First-principles data

In2NSb in R3m, on the lattice of In2NAs / r²SCAN / mean nearest-neighbour distance 2.280 Å / mean Sb-site bond distance (CN = 4) 2.670 Å
D022 TiAl3 in I4/mmm, +1.6% uniaxial strain along [001], other dimensions held / GGA-PBEsol / mean nearest-neighbour distance 2.698 Å / shortest Ti–X distance (X in the first shell) 2.698 Å / longest center-to-vertex distance in the Ti coordination polyhedron 2.892 Å
TiAu2Al in Fm-3m, on the lattice of TiCu2Al / GGA-PBEsol / mean nearest-neighbour distance 2.581 Å / mean Au-site bond distance (CN = 8) 2.581 Å
tetragonal lead titanium oxide in #99, -2.4% biaxial strain in the (001) plane, other dimensions held / GGA-PBEsol / mean nearest-neighbour distance 1.977 Å / shortest Ti–X distance (X in the first shell) 1.775 Å / longest center-to-vertex distance in the Ti coordination polyhedron 1.925 Å